We ran DFT (r2SCAN) on Ag substituting for Pt in Ti3Pt (space group Pm-3n) (1 in 8) and found that its density of states within about 0.4 eV of the Fermi energy is 1.161 states/eV per atom.
We ran DFT (r2SCAN) on Ni3W (space group Pm-3m) and found that its density of states within about 0.4 eV of the Fermi energy is 1.134 states/eV per atom, its spin polarization near E_F is 51.43 %, its largest local magnetic moment (spin contribution) is 0.643 Bohr magnetons and its orbital moment of the most magnetic element is -0.134 Bohr magnetons.
We ran hybrid DFT (HSE06) on MgLa2Ir3Ge4 (space group C222) and found that its density of states within about 0.4 eV of the Fermi energy is 0.438 states/eV per atom.
We ran DFT (PBEsol) on the point defect Re_Pd in Pd2In3 (space group P-3m1) (substituted fraction x = 1/12) (remark: doubtful) and found that its density of states within about 0.4 eV of the Fermi energy is 0.347 states/eV per atom.
When the neutral point defect V_Pd (site 5 of 5) in MgSc3Pd12 (space group P4/mmm) (32 atoms per supercell) is calculated with DFT (PBEsol), the density of states within about 0.4 eV of the Fermi energy is 0.724 states/eV per atom.
When the point defect As_Ge (4-fold site) in Ca2Ir4InGe3 (space group P-4m2) (with 16.7% arsenic) is calculated with DFT-LDA, the density of states within about 0.4 eV of the Fermi energy is 0.444 states/eV per atom.
When the neutral point defect Pt_Au in RhPt6Au (space group P4/mmm) (32 atoms per supercell) is calculated with DFT (r2SCAN), the density of states within about 0.4 eV of the Fermi energy is 1.464 states/eV per atom.
We ran DFT (PBEsol) on Hf4AlC3 (space group P63/mmc) and found that its density of states within about 0.4 eV of the Fermi energy is 0.216 states/eV per atom, its G_VRH is 140.1 GPa, its polycrystalline Young's modulus (Hill) is 332.8 GPa, its second-order elastic constant C11 is 387.1 GPa, its second-order elastic constant C12 is 85.19 GPa and its second-order elastic constant C13 is 85.06 GPa.
When the point defect In_Ga in LaPdGa (space group P31m) (substituted fraction x = 1/9) is calculated with DFT (PBEsol), the density of states within about 0.4 eV of the Fermi energy is 0.621 states/eV per atom.
We ran DFT (r2SCAN) on the point defect Ru_Co (site 1 of 2) in Ca2Co3O8 (space group C2/m) (substituted fraction x = 1/6) and found that its density of states within about 0.4 eV of the Fermi energy is 0.276 states/eV per atom, its spin polarization near E_F is -88.07 %, its M_tot per cell is 7 Bohr magnetons and its largest local magnetic moment (spin contribution) is 1.750 Bohr magnetons.
We ran DFT (PBEsol) on the neutral point defect Au_Pd (site 1 of 5) in Pd12Au3Bi (space group P4/mmm) (32 atoms per supercell) and found that its density of states within about 0.4 eV of the Fermi energy is 1.042 states/eV per atom.
When ZrTi2MoGe8 (space group C222) is calculated with AM05, the density of states within about 0.4 eV of the Fermi energy is 0.408 states/eV per atom.
When Y8GaTe4S3 (space group R-3m) is calculated with r²SCAN+SOC, the density of states within about 0.4 eV of the Fermi energy is 0.362 states/eV per atom.
We ran hybrid DFT (HSE06) on the neutral point defect Mg_Cu in Ba4Mg2RhCu (space group P-6m2) (32 atoms per supercell) and found that its density of states within about 0.4 eV of the Fermi energy is 0.806 states/eV per atom.
When Ti2RhN (space group R-3m) is calculated with DFT (PBEsol), the density of states within about 0.4 eV of the Fermi energy is 0.697 states/eV per atom.
When the neutral point defect In_Ag (site 3 of 4) in Ag9ZnIn2 (space group P4/mmm) (24 atoms per supercell) is calculated with DFT (r2SCAN), the density of states within about 0.4 eV of the Fermi energy is 0.264 states/eV per atom.
When the point defect Pb_Sb in half-Heusler ZrRuSb (substituted fraction x = 1/8) is calculated with AM05, the density of states within about 0.4 eV of the Fermi energy is 1.109 states/eV per atom.
We ran DFT (PBEsol) on ScIr2Ga7 (space group Fmmm) and found that its density of states within about 0.4 eV of the Fermi energy is 0.423 states/eV per atom.
We ran r²SCAN+SOC on the point defect Ag_Pt in SrCa3Pt (space group Pm-3m) (with 12.5% silver) and found that its density of states within about 0.4 eV of the Fermi energy is 0.695 states/eV per atom.
When Se substituting for Te (site 1 of 4) in NbWMo2Te8 (space group P-6m2) (1 in 32) is calculated with DFT (r2SCAN) (remark: doubtful: the cells may differ in a second way, such as a distortion that only some of them made, so their differences needn't come from the stated change), the density of states within about 0.4 eV of the Fermi energy is 0.300 states/eV per atom.
We ran r²SCAN+D3(BJ)+SOC on Bi substituting for Cu in MgCu2O3 (space group Pmmn) (25% Bi) and found that its density of states within about 0.4 eV of the Fermi energy is 0.347 states/eV per atom.
When the neutral point defect Mg_Ni in Mg2Ni3Si Laves phase (24 atoms per supercell) is calculated with DFT-LDA, the density of states within about 0.4 eV of the Fermi energy is 0.413 states/eV per atom.
We ran optPBE-vdW on ZrTi2Nb2N5 (space group I4mm) and found that its density of states within about 0.4 eV of the Fermi energy is 0.417 states/eV per atom.
We ran AM05 on YURh4B4C2 (space group Cmmm) and found that its density of states within about 0.4 eV of the Fermi energy is 0.728 states/eV per atom, its spin polarization near E_F is 53.20 % and its largest local magnetic moment (spin contribution) is 1.452 Bohr magnetons.